- Ag4SiGeS6 in Cm, monoclinic: WC (remark: doubtful: it includes the strain energy of another functional's geometry) energy relative to the composition-weighted average of Ag2GeS3 and Ag2SiS3 in their Cmc21 forms -0.077 meV atom⁻¹